Computed values

PBE+D3(BJ) predicts that TaVS2Se2 (P3m1) has a theoretical density of 6.585 g/cc, a mean nearest-neighbour distance of 2.454 Å, an a-axis length of 3.299 Å, a c-axis length of 12.14 Å and a ⟨d⟩ from the V site to its 6 NNs of 2.437 Å.
MACE-MPA-0 (machine-learned potential) predicts that Sr2RuO2S2 (I4/mmm) has a Hill shear modulus of 31.56 GPa, an aggregate Young's modulus Y (VRH) of 84.33 GPa, an elastic stiffness c11 of 132.4 GPa, an elastic stiffness c12 of 110.4 GPa, an elastic stiffness c13 of 49.86 GPa and an elastic stiffness c33 of 111.0 GPa.
r²SCAN predicts that WMoP2As2 (Cm) (-1% biaxial strain in the (100) plane) has an a-axis length of 11.52 Å, a cell parameter along the b axis of 3.198 Å, a c-axis length of 5.111 Å, a theoretical density of 8.668 g/cc, a mean nearest-neighbour distance of 2.345 Å and a smallest first-neighbour distance of arsenic of 2.273 Å.
r²SCAN gives the V-Mn-Co-Bi compound V2MnCoBi2 (R3m) an elastic stiffness c33 of 199.0 GPa and an elastic stiffness c44 of 57.96 GPa.
r²SCAN gives the Th-Al-Au compound Th2AlAu3 (P-6m2) a density of states N(E) averaged over approximately EF ± 0.2 eV of 0.814 states/eV per atom.
r²SCAN predicts that KScSn2O6 (Amm2) has a directional harmonic mean hole mass ⟨1/mh*⟩⁻¹ of 1.582 m0.
RPBE predicts that the lead hafnium hydride PbHfH6 (C2/m) (on the lattice of CaHfH6) has a calculated E_gap of 0.00 eV.
RPBE predicts that the zirconium vanadium palladium silicide Zr2VPd3Si3 (Amm2) (remark: doubtful: it includes the strain energy of another functional's geometry) has an E_form of -0.76 eV/atom.